Simulation summary

crystal; case; theory; remark; result
m-ZrO2(-111) hydroxylated with 4.5 bridging OH nm⁻²; reaction O-H* + Ru(EtCp)(NC4H4) → O-Ru(EtCp)* + pyrrole (Ru(EtCp)(NC4H4) = (ethylcyclopentadienyl)(pyrrolyl)ruthenium), surface cell area 1.33 nm²; HSE06-D3(BJ)//r2SCAN+rVV10; "r2SCAN+rVV10 missed its lab check on barriers; a higher saddle may lie on the way; a lower path may exist"; "ETS − EIS, with the adsorbed state as initial state (IS) 1.65 eV; TS energy relative to separated reactants -0.22 eV"
surface reaction Mo(NH2)Cl3(ads) → Mo(NH2)Cl2(ads) + Cl(ads) on the Mo/N-terminated (001) plane of β-Mo2N; -; rev-vdW-DF2; this method missed its lab check; energy barrier for the surface reaction from the adsorbed initial state 0.49 eV
amorphous Ga2O3; "O atom (bonded to 3 Ga; 3.23 Å from the defect) at interstitial H (charge +1; as a hydroxyl; nearest metals Ga at 2.4 Å, Ga at 2.5 Å, Ga at 2.7 Å, Ga at 3.1 Å and Ga at 3.3 Å)"; DFT-r2SCAN; "not checked against measurements; a learned potential made the glass; includes a lasting rearrangement of the glass; without the cell's charged background, about 0.2 eV higher per unit of positive charge; with the core hole its sign may differ"; "O 1s XPS binding energy shift (initial-state approximation) referenced to the mean of all O sites in the defect-free film 0.58 eV; O 1s BE shift (initial state only, same atom, defective minus pristine) 0.54 eV"
non-polar orthorhombic (Pbcn) HfO2 with Ce on 12.5% of the cation sites, with the dopants filling adjacent cation planes in turn, normal to the polar phase's a axis; fully relaxed Hf28Ce4O64 supercell; r2SCAN+rVV10; -; "pseudocubic short-axis length 4.987 Å; middle pseudocubic lattice parameter 5.228 Å; longest edge of the pseudocubic cell 5.685 Å"
SiO2 (amorphous, OH surface density 4.1/nm²); "etch step (*O)2SiCl2 + HF(g) → (*O)SiCl2F + *OH (HF breaking the Si-O back bond; once the site has reacted with 1 HCl), at the silicon atom that originally has 1.60 and 1.61 Å Si-O bonds and 2.02 and 2.04 Å Si-Cl bonds, losing the 1.61 Å bond, 1.45 nm² per cell"; rev-vdW-DF2//r2SCAN+rVV10; "r2SCAN+rVV10 missed its lab check on barriers; one patch of a glass that a learned potential made; one site of one small amorphous model; the surface is metastable, as it has a lower form"; "E(TS) − E(adsorbed reactants) 1.34 eV; barrier height relative to the separated reactants 0.70 eV; Ea (reverse) 1.39 eV"
gas-phase dissociative electron attachment e⁻ + ZrF2(NMe2)2 → ZrF(NMe2)2⁻ + F; -; PBE0-D3(BJ)//ωB97X-D3(BJ); not checked against measurements; thermodynamic threshold (T = 0 K) 6.32 eV
a-In-Ga-Zn-O (In:Ga:Zn = 1:1:4) containing an H_i defect; mean of 9 sites, each with 2 Zn nearest neighbours; DFT-HSE06; "a learned potential made the glass; probably too shallow; leaves out levels buried in the valence band"; occupied Kohn-Sham level of H relative to the CBM, charge state -1 -1.96 eV
GeO2 with an amorphous structure; reaction Ge-O + H2O → Ge-OH + H-O of one molecule with one Ge-O bond, averaged over 3 representative bonds; r2SCAN on r2SCAN+rVV10 geometries; "the same calculation in r2SCAN+rVV10 missed its lab check on reaction energies; a learned potential made the glass; at some sites the attacked bond doesn't fully break"; ΔrE relative to the infinitely separated molecule and glass, negative if exoergic 0.24 eV